Calculated properties

Crystal  Space group  System  Method  Remark  Result
LiPdIn2  Fm-3m, No. 225  r²SCAN geometry  r2SCAN + spin-orbit coupling + Boltzmann transport with a constant mean free path  the same calculation in r2SCAN missed its lab check  ordinary RH at 295 K (low-field limit, negative if electron-like) 1.89 ×10⁻¹⁰ m³/C
Heusler ScNi2Sn  Fm-3m  r2SCAN structure  PBEsol + Boltzmann transport with a constant relaxation time  the same calculation in r2SCAN missed its lab check on Hall coefficients for a constant mean free path  ordinary RH at 295 K (low-field limit, negative if electron-like) 3.01 ×10⁻¹⁰ m³/C
C14 WBe2  P6_3/mmc, No. 194  r²SCAN geometry  r2SCAN + Boltzmann transport with a constant mean free path  this method missed its lab check; the mean Hall coefficient's sign depends on the scattering that is assumed  ordinary Hall effect (OHE) coefficient in a weak a-axis magnetic field at 295 K (negative for electrons) 3.58 ×10⁻¹⁰ m³/C; ordinary Hall coefficient R0 in the low-field limit (T = 295 K, H ∥ c, negative for electrons) 5.03 ×10⁻¹⁰ m³/C; directionally averaged low-field Hall coefficient R0 at T = 295 K 4.07 ×10⁻¹⁰ m³/C
TaIr  Pmma, No. 51  crystal structure from r²SCAN, cell edges b, c, a in order of increasing length  LAK + Boltzmann transport with a constant mean free path  the same calculation in r2SCAN missed its lab check; a component's sign depends on the scattering that is assumed  ordinary Hall effect (OHE) coefficient in a weak a-axis magnetic field at 295 K (negative for electrons) -0.263 ×10⁻¹⁰ m³/C; ordinary Hall effect (OHE) coefficient in a weak b-axis magnetic field at 295 K (negative for electrons) 0.325 ×10⁻¹⁰ m³/C; ordinary Hall coefficient R0 in the low-field limit (T = 295 K, H ∥ c, negative for electrons) 0.587 ×10⁻¹⁰ m³/C; directionally averaged low-field Hall coefficient R0 at T = 295 K 0.216 ×10⁻¹⁰ m³/C
MgGa2  Pbam, No. 55  crystal structure from r2SCAN, cell edges c, a, b in order of increasing length  PBEsol + Boltzmann transport with a constant relaxation time  the same calculation in r2SCAN missed its lab check on Hall coefficients for a constant mean free path; so anisotropic that a polycrystal's value can lie far from the mean  ordinary Hall effect (OHE) coefficient in a weak a-axis magnetic field at 295 K (negative for electrons) 1.65 ×10⁻¹⁰ m³/C; ordinary Hall effect (OHE) coefficient in a weak b-axis magnetic field at 295 K (negative for electrons) -1.09 ×10⁻¹⁰ m³/C; ordinary Hall coefficient R0 in the low-field limit (T = 295 K, H ∥ c, negative for electrons) 5.97 ×10⁻¹⁰ m³/C; directionally averaged low-field Hall coefficient R0 at T = 295 K 2.18 ×10⁻¹⁰ m³/C
W3Ni2N  P4_132, No. 213  r²SCAN geometry  LAK + Boltzmann transport with a constant mean free path  the same calculation in r2SCAN missed its lab check  ordinary RH at 295 K (low-field limit, negative if electron-like) 3.23 ×10⁻¹⁰ m³/C
CuAu3  Pm-3m, No. 221  r²SCAN geometry  HSE06 + Boltzmann transport with a constant mean free path  the same calculation in r2SCAN missed its lab check  ordinary RH at 295 K (low-field limit, negative if electron-like) -0.757 ×10⁻¹⁰ m³/C
SrIrGe3  I4mm  r2SCAN structure  r2SCAN + Boltzmann transport with a constant mean free path  this method missed its lab check; the mean Hall coefficient's sign depends on the scattering that is assumed; the bands' parts of the mean Hall coefficient nearly cancel, so unequal scattering could change even its sign  ordinary Hall effect (OHE) coefficient in a weak a-axis magnetic field at 295 K (negative for electrons) -1.31 ×10⁻¹⁰ m³/C; ordinary Hall coefficient R0 in the low-field limit (T = 295 K, H ∥ c, negative for electrons) 2.06 ×10⁻¹⁰ m³/C; directionally averaged low-field Hall coefficient R0 at T = 295 K -0.189 ×10⁻¹⁰ m³/C
LaRh3Si2  P6/mmm, No. 191  r²SCAN geometry  HSE06 + Boltzmann transport with a constant mean free path  the same calculation in r2SCAN missed its lab check; so anisotropic that a polycrystal's value can lie far from the mean  ordinary Hall effect (OHE) coefficient in a weak a-axis magnetic field at 295 K (negative for electrons) -0.363 ×10⁻¹⁰ m³/C; ordinary Hall coefficient R0 in the low-field limit (T = 295 K, H ∥ c, negative for electrons) -14.5 ×10⁻¹⁰ m³/C; directionally averaged low-field Hall coefficient R0 at T = 295 K -5.08 ×10⁻¹⁰ m³/C
RhBi2  P2_1/c, No. 14  geometry optimized at the r²SCAN level, axis convention b < a < c  r2SCAN + Boltzmann transport with a constant mean free path  this method missed its lab check; the bands' parts of the mean Hall coefficient nearly cancel, so unequal scattering could change even its sign; so anisotropic that a polycrystal's value can lie far from the mean  directionally averaged low-field Hall coefficient R0 at T = 295 K -12.3 ×10⁻¹⁰ m³/C
NbRhSi  Pnma, No. 62  geometry optimized at the r²SCAN level, axis convention b < a < c  r2SCAN + Boltzmann transport with a constant mean free path  this method missed its lab check; the mean Hall coefficient's sign depends on the scattering that is assumed; the bands' parts of the mean Hall coefficient nearly cancel, so unequal scattering could change even its sign  ordinary Hall effect (OHE) coefficient in a weak a-axis magnetic field at 295 K (negative for electrons) 7.14 ×10⁻¹⁰ m³/C; ordinary Hall effect (OHE) coefficient in a weak b-axis magnetic field at 295 K (negative for electrons) 8.65 ×10⁻¹⁰ m³/C; ordinary Hall coefficient R0 in the low-field limit (T = 295 K, H ∥ c, negative for electrons) -5.36 ×10⁻¹⁰ m³/C; directionally averaged low-field Hall coefficient R0 at T = 295 K 3.48 ×10⁻¹⁰ m³/C
YNiSn  Pnma, No. 62  geometry optimized at the r²SCAN level, axis convention b < a < c  PBEsol + Boltzmann transport with a constant relaxation time  the same calculation in r2SCAN missed its lab check on Hall coefficients for a constant mean free path; so anisotropic that a polycrystal's value can lie far from the mean  ordinary Hall effect (OHE) coefficient in a weak a-axis magnetic field at 295 K (negative for electrons) 7.36 ×10⁻¹⁰ m³/C; ordinary Hall effect (OHE) coefficient in a weak b-axis magnetic field at 295 K (negative for electrons) -0.301 ×10⁻¹⁰ m³/C; ordinary Hall coefficient R0 in the low-field limit (T = 295 K, H ∥ c, negative for electrons) 3.70 ×10⁻¹⁰ m³/C; directionally averaged low-field Hall coefficient R0 at T = 295 K 3.58 ×10⁻¹⁰ m³/C
Rh3P2  P-4m2, No. 115  r²SCAN geometry  r2SCAN + Boltzmann transport with a constant mean free path  this method missed its lab check; the lattice has imaginary phonons at 295 K in one or more functionals  ordinary Hall effect (OHE) coefficient in a weak a-axis magnetic field at 295 K (negative for electrons) 1.29 ×10⁻¹⁰ m³/C; ordinary Hall coefficient R0 in the low-field limit (T = 295 K, H ∥ c, negative for electrons) -0.260 ×10⁻¹⁰ m³/C; directionally averaged low-field Hall coefficient R0 at T = 295 K 0.777 ×10⁻¹⁰ m³/C
La2Ni2In  Pbam, No. 55  crystal structure from r2SCAN, cell edges c, a, b in order of increasing length  r2SCAN + spin-orbit coupling + Boltzmann transport with a constant relaxation time  the same calculation in r2SCAN missed its lab check on Hall coefficients for a constant mean free path; so anisotropic that a polycrystal's value can lie far from the mean  ordinary Hall effect (OHE) coefficient in a weak a-axis magnetic field at 295 K (negative for electrons) 0.630 ×10⁻¹⁰ m³/C; ordinary Hall effect (OHE) coefficient in a weak b-axis magnetic field at 295 K (negative for electrons) -2.01 ×10⁻¹⁰ m³/C; ordinary Hall coefficient R0 in the low-field limit (T = 295 K, H ∥ c, negative for electrons) -12.7 ×10⁻¹⁰ m³/C; directionally averaged low-field Hall coefficient R0 at T = 295 K -4.68 ×10⁻¹⁰ m³/C
MgRh6P4  P-6m2, No. 187  r²SCAN geometry  r2SCAN + spin-orbit coupling + Boltzmann transport with a constant relaxation time  the same calculation in r2SCAN missed its lab check on Hall coefficients for a constant mean free path; the mean Hall coefficient's sign depends on the scattering that is assumed  ordinary Hall effect (OHE) coefficient in a weak a-axis magnetic field at 295 K (negative for electrons) -3.75 ×10⁻¹⁰ m³/C; ordinary Hall coefficient R0 in the low-field limit (T = 295 K, H ∥ c, negative for electrons) 1.05 ×10⁻¹⁰ m³/C; directionally averaged low-field Hall coefficient R0 at T = 295 K -2.15 ×10⁻¹⁰ m³/C
Y2Ir3Si5  Ibam  r2SCAN structure, axes c < a < b  r2SCAN + Boltzmann transport with a constant relaxation time  this method missed its lab check on Hall coefficients for a constant mean free path  ordinary Hall effect (OHE) coefficient in a weak a-axis magnetic field at 295 K (negative for electrons) 5.40 ×10⁻¹⁰ m³/C; ordinary Hall effect (OHE) coefficient in a weak b-axis magnetic field at 295 K (negative for electrons) -4.71 ×10⁻¹⁰ m³/C; ordinary Hall coefficient R0 in the low-field limit (T = 295 K, H ∥ c, negative for electrons) 8.06 ×10⁻¹⁰ m³/C; directionally averaged low-field Hall coefficient R0 at T = 295 K 2.92 ×10⁻¹⁰ m³/C